crystal; case; functional; remark; BE of occupied level 7 (levels counted from the highest, degeneracies grouped) [eV]; BE of occupied level 8 (levels counted from the highest, degeneracies grouped) [eV]; BE of occupied level 9 (levels counted from the highest, degeneracies grouped) [eV]; BE of occupied level 10 (levels counted from the highest, degeneracies grouped) [eV]; BE of occupied level 11 (levels counted from the highest, degeneracies grouped) [eV]; BE of occupied level 12 (levels counted from the highest, degeneracies grouped) [eV]
gaseous EtCpH; name: 1-ethylcyclopentadiene; G0W0@ωB97X-D3(BJ)//ωB97X-D3(BJ); -; 13.2; 13.8; 14.5; 14.7; 15.6; 16.5
gaseous CoCl(NH2); name: amidochlorocobalt; G0W0@ωB97X-D3(BJ)//ωB97X-D3(BJ); not checked against measurements; 11.2; 11.7; 11.8; 12.0; 12.3; 13.1